- GaIn3Se2S2 [P3m1], neutral In self-interstitial, 32-atom cell, from the pure elements: LDA (remark: doubtful: it includes the strain energy of another functional's geometry) formation energy 1.06 eV
- cuprite-type gold(I) oxide, neutral Au vacancy, 24-atom cell, Au-rich: optB88-vdW formation energy 0.04 eV
- Ga6N5P [P3m1], neutral N vacancy (site 1 of 5), 36-atom cell, from the pure elements: GGA-PBEsol formation energy 3.73 eV
- Al2Co [P-3m1], neutral interstitial H atom, 27-atom cell, Co-rich: GGA-PBE formation energy 0.05 eV